Computed values

| Formula | System | Method | Remark | log10(R_Mo(110)/R_HfO2) for uptake at 250 °C |
|---|---|---|---|---|
| bare Mo(110) versus amorphous HfO2 with 6.7 OH per nm² | initial uptake of MoCl5 after the inhibitor butanal (100 Pa; a full layer wherever it stays), precursor at 10 Pa | transition-state theory on rev-vdW-DF2//r2SCAN+rVV10 (no better than guessing on published processes) | this method missed its lab check on sticking probabilities; first steps on ideal surfaces, not a film's selectivity; one patch of a glass that a learned potential made; this approach missed its lab check on selectivity; uptake on HfO2 is rough; uptake on Mo(110) is rough | -6.5 |